DFT results

compound; system; functional; remark; energy barrier to the tetragonal phase [meV per formula unit]
polar Pca2₁ phase of ZrO2 with 12.5 cat.% Dy and compensating vacancies on 3.12% of O sites; σ = 0, Zr28Dy4O62 SQS (one configuration), homogeneous P reversal through P4_2/nmc; HSE06 on r²SCAN+rVV10 geometries; "not checked against measurements; a more distorted form of the stress-free polar phase is lower; the reversed state isn't stable"; 7.0
polar orthorhombic (Pca21) ZrO2 with Al on 12.5% of the cation sites and Nb on 12.5% of the cation sites; stress-free, one quasi-random Zr24Al4Nb4O64 cell, uniform polarization reversal through the tetragonal structure; r²SCAN+rVV10; "not checked against measurements; the tetragonal structure is distorted; the reversed state isn't stable"; 7.0
polar orthorhombic Hf0.5Zr0.5O2 with both Ge substitution (6.25% of cation sites) and uncompensated O-site vacancies (3.12% of O sites); σ = 0, Hf15Zr15Ge2O62 SQS (one configuration), homogeneous P reversal through P4_2/nmc; r²SCAN+rVV10; "not checked against measurements; the tetragonal structure is distorted; the reversed state isn't stable"; 29.9
polar Pca2₁ phase of ZrO2 with 18.8 cat.% Gd and compensating vacancies on 4.69% of O sites; σ = 0, Zr26Gd6O61 SQS (one configuration), homogeneous P reversal through P4_2/nmc; HSE06 on r²SCAN+rVV10 geometries; "not checked against measurements; the polar phase is strongly distorted; a more distorted form of the stress-free polar phase is lower; the tetragonal structure is distorted; the reversed state isn't stable"; 7.2
polar Pca2₁ phase of ZrO2 with 3.12 cat.% Ba and compensating vacancies on 1.56% of O sites; (111)-oriented film at +3% epitaxial strain, biaxial, one Zr31BaO63 special quasirandom structure, uniform switching through the t-phase; r²SCAN+rVV10; "not checked against measurements; the tetragonal structure is distorted; the reversed state isn't stable"; 13.2
orthorhombic Pca2_1 Hf0.5Zr0.5O2 with Al and Y on 6.25% and 6.25% of the cation sites and compensating V_O on 3.12% of the O sites; σ = 0, Hf14Zr14Al2Y2O62 SQS (one configuration), homogeneous P reversal through P4_2/nmc; r²SCAN+rVV10; "not checked against measurements; the tetragonal structure is distorted; the reversed state isn't stable"; 9.4
polar orthorhombic (Pca21) ZrO2 with La on 12.5% of the cation sites, Ge on 6.25% of the cation sites and compensating vacancies on 3.12% of the O sites; stress-free, one quasi-random Zr26La4Ge2O62 cell, uniform polarization reversal through the tetragonal structure; HSE06 on r²SCAN+rVV10 geometries; "not checked against measurements; the polar phase is strongly distorted; a more distorted form of the stress-free polar phase is lower; the tetragonal structure is distorted; the reversed state isn't stable"; 12.1
polar orthorhombic (Pca21) HfO2 with Sr on 9.38% of the cation sites and compensating vacancies on 4.69% of the O sites; stress-free, one quasi-random Hf29Sr3O61 cell, uniform polarization reversal through the tetragonal structure; r²SCAN+rVV10; "not checked against measurements; the polar phase is strongly distorted; the tetragonal structure is distorted; the reversed state isn't stable"; 1.9